First-principles data

Compound  Space group  Case  Functional  Remark  Result
Mo₃Al  Pm3̄n  0.2 at.% excess Mo  r2SCAN + transition-state theory with r2SCAN vibrations  this method missed its lab check on diffusion in compounds; a lower path may exist  -d ln D/d(1/kBT) at 300 °C, D being the net-transport (not tracer) diffusivity of Mo 5.12 eV; log10 of the mass-transport (non-tracer) diffusion coefficient of Mo in cm²/s at 100 °C -69.1; log10 of the mass-transport (non-tracer) diffusion coefficient of Mo in cm²/s at 300 °C -45.0; log10 of the mass-transport (non-tracer) diffusion coefficient of Mo in cm²/s at 400 °C -38.3; pre-exponential term D0 of Mo diffusion (net transport, not tracer) 1 cm²/s; activation volume ΔV* of the net-transport diffusion coefficient of Mo (not the tracer coefficient) 0.73 atomic volumes
Al₅Mo  R3̄c  stoichiometric crystal  r2SCAN + transition-state theory with r2SCAN vibrations  this method missed its lab check on diffusion in compounds; a lower path may exist  in-plane (basal) diffusion activation energy Q of Mo at 300 °C (net atomic transport, not tracer) 4.98 eV; common logarithm of the basal-plane net-transport diffusivity (not the tracer value) of molybdenum in cm²/s at 100 °C -65.8; common logarithm of the basal-plane net-transport diffusivity (not the tracer value) of molybdenum in cm²/s at 300 °C -42.3; common logarithm of the basal-plane net-transport diffusivity (not the tracer value) of molybdenum in cm²/s at 400 °C -35.8; pre-exponential factor of the net-transport (non-tracer) diffusion coefficient of Mo in the basal plane 30 cm²/s; activation volume for net-transport (non-tracer) diffusion of Mo in the basal plane 0.51 atomic volumes
Al8Mo3  C2/m  stoichiometric crystal, cell with β = 101°  RPBE + transition-state theory with r2SCAN vibrations  the same calculation in r2SCAN missed its lab check on diffusion in compounds; a lower path may exist  activation energy for net-transport (not tracer) diffusion of Mo along the a axis at 300 °C 4.66 eV; log10 of the mass-transport (non-tracer) diffusion coefficient of Mo along the a axis in cm²/s at 100 °C -62.0; log10 of the mass-transport (non-tracer) diffusion coefficient of Mo along the a axis in cm²/s at 300 °C -40.0; log10 of the mass-transport (non-tracer) diffusion coefficient of Mo along the a axis in cm²/s at 400 °C -33.9
Mo₃Si  Pm3̄n  0.2 at.% excess Mo  r2SCAN + transition-state theory with r2SCAN vibrations  this method missed its lab check on diffusion in compounds; a lower path may exist  -d ln D/d(1/kBT) at 300 °C, D being the net-transport (not tracer) diffusivity of Mo 3.92 eV; log10 of the mass-transport (non-tracer) diffusion coefficient of Mo in cm²/s at 100 °C -53.6; log10 of the mass-transport (non-tracer) diffusion coefficient of Mo in cm²/s at 300 °C -35.1; log10 of the mass-transport (non-tracer) diffusion coefficient of Mo in cm²/s at 400 °C -29.9; pre-exponential term D0 of Mo diffusion (net transport, not tracer) 0.3 cm²/s; activation volume ΔV* of the net-transport diffusion coefficient of Mo (not the tracer coefficient) 0.65 atomic volumes
Mo₅Si₃  I4/mcm  0.2 at.% excess Si  RPBE + transition-state theory with r2SCAN vibrations  the same calculation in r2SCAN missed its lab check on diffusion in compounds; a lower path may exist  Arrhenius activation energy of the c-axis mass-transport diffusion coefficient of Mo (not the tracer coefficient) at 300 °C 2.36 eV; lg D of Mo parallel to c at 100 °C, mass-transport diffusivity rather than tracer diffusivity, D in cm² s⁻¹ -34.9; lg D of Mo parallel to c at 300 °C, mass-transport diffusivity rather than tracer diffusivity, D in cm² s⁻¹ -23.7; lg D of Mo parallel to c at 400 °C, mass-transport diffusivity rather than tracer diffusivity, D in cm² s⁻¹ -20.7